Calculated properties

crystal	space group	case	method	remark	result
BN (boron nitride)	F-43m	Be_B at the perfect screw dislocation, Burgers vector 1/2⟨110⟩, line along ⟨110⟩, lowest core structure found, one defect per 10.2 Å of line	DFT (r2SCAN)	-	nearest-neighbor distance of Be at the dislocation core, charge state -1 1.63 Å; q_Löwdin(Be) at the dislocation core, defect charge q = -1 1.61 e; core-centre distance of the minimum-energy site, charge -1 2.7 Å; excess Voronoi volume, in the undecorated dislocation core, of the lowest-energy site for defect charge -1 -1.1 %
InP	F-43m	Be on In's site at the In core of the Lomer edge dislocation, Burgers vector 1/2⟨110⟩, line along ⟨110⟩, glide plane (001), core structure: 5/7 ring, one defect per 16.7 Å of line	DFT (r2SCAN)	the crystal between the cell's cores is strongly sheared	nearest-neighbor distance of Be in bulk, q = -1 2.26 Å; q_Löwdin(Be), bulk, defect charge -1 1.37 e